Simulation summary

crystal, space group, system, theory, remark, substitution energy [eV]
Zn2RbBO3Br2, "R32, #155", "S(Br) center, 1 in 8", DFT-HSE06, doubtful: it includes the strain energy of another functional's geometry, 2.8